When the rhombohedral RuRh<sub>2</sub>Pd(11-20) surface [R-3m] (slab thickness = 5.4 Å) is calculated with r2SCAN+SOC, the density of states within about 0.2 eV of the Fermi level is 1.454 states/eV per atom.